First-principles data

HSEsol gives Mg2STe (P3m1, no. 156) (+2% biaxial strain parallel to (0001), zero out-of-plane strain) a calculated smallest direct gap of 2.383 eV.